Simulation summary

Within DD-r2SCANH with spin-orbit coupling, Bi₄Ta₂O₁₁ [No. 2] is found to have a DD-r2SCANH minimum direct gap minus fundamental gap of 0.05 eV.

Within r2SCAN+rVV10, C49 HfSi₂ [No. 63] is found to have a ħω_p (largest principal component) of 4.66 eV.

Within r2SCAN+rVV10, hexagonal Y₂O₂S [No. 164] is found to have a theoretical density of 4.93 g/cc, an energy above the lowest-energy combination of other phases of -111 meV/atom and a cohesion energy of 7.06 eV/atom. As measured, it has a density of 4.89 g/cm³ (hexagonal).

Within DFT-r2SCAN, Cu₈In [No. 162] (spin-orbit: if heavy) is found to have an electron-phonon resistivity at room temperature along the direction of highest conductivity of 3.60 uOhm cm, a ratio of the resistivity along the least conductive direction to that along the most conductive of 1.08, a ρph(77 K) from Ziman's formula (r2SCAN, with any SOC correction) of 0.65 uOhm cm, a r2SCAN phonon-limited temperature coefficient of resistivity α at room temperature with any correction for spin-orbit coupling of 0.354 % per K, an electron transport relaxation time τtr at room temperature (Drude model, r2SCAN, incl. any SOC correction) of 19.2 fs and an unscreened plasma frequency (r2SCAN, spin-orbit corrected where applicable) of 8.31 eV.